crystal & space group & functional & energy of mixing ΔE_mix (reference states: BaMg2S3 and BaMg2Te3, both in space group Immm) [meV per atom] \\
\hline
BaMg2Te2S & Imm2 & hybrid DFT (HSE06) & 37.96 \\